When tetragonal Pd2BaP2 [P4/mmm, No. 123] (crystal structure from r2SCAN) is calculated with LAK + Boltzmann transport with a constant mean free path (remark: the same calculation in r2SCAN missed its lab check; so anisotropic that a polycrystal's value can lie far from the mean), the 1/(e·abs(mean RH)) at 295 K is 3.01 ×10²² cm⁻³ and the Hall mobility at 295 K divided by the mean free path in nm is 0.925 cm²/(V s).
When tetragonal Mo2B [I4/mcm] (r2SCAN structure) is calculated with LAK + Boltzmann transport with a constant mean free path (remark: the same calculation in r2SCAN missed its lab check; the lattice has imaginary phonons at 295 K in one or more functionals), the 1/(e·abs(mean RH)) at 295 K is 3.52 ×10²² cm⁻³ and the Hall mobility at 295 K divided by the mean free path in nm is 2.18 cm²/(V s).